Simulation summary

AlB4N5 [I-4m2], -0.75% biaxial strain in the (001) plane by M06-2X → calculated direct band gap 8.178 eV
HfPbGe2O8 [Pmmm], on the lattice of HfSnGe2O8 by vdW-DF3-opt1 → calculated direct band gap 0.833 eV
cubic Ba<sub>2</sub>MgSeO<sub>6</sub> [Fm-3m] by hybrid DFT (HSE06) → calculated direct band gap 2.885 eV
InGa4As5 [I-4m2] by hybrid DFT (HSE06) → calculated direct band gap 1.032 eV [experiment: Ga0.8In0.2As (alloy, F-43m): band gap 1.13 eV (film, 300 K, direct; epitaxial single crystal on (100) GaAs, n = 1e17-1e18 cm-3, electroreflectance)]